Computed values

Formula & Space group & Case & Theory & Isotropic ¹⁴N hyperfine coupling a [MHz] & Axial ¹⁴N hyperfine coupling b (A∥ = a + 2b) [MHz] & Quadrupole coupling eQVzz/h of ¹⁴N [MHz] & Net spin on the atom (in its Voronoi cell) [electrons] \\
\hline
beta-Si$_{3}$N$_{4}$ & #176 & Ti$_{Si}$-V$_{N}$ associate, charge -2, spin 1/2, on the N site with 3 Si at a mean 1.74 Å, about Cs symmetry, nucleus: N with 2 Si at 1.67 Å and 1 Ti at 2.01 Å, 2.01 Å from the atom with the most spin, mean of 2 alike & PBEsol on HSE06 geometries & -2.44 & -0.36 & 1.18 & 0.008 \\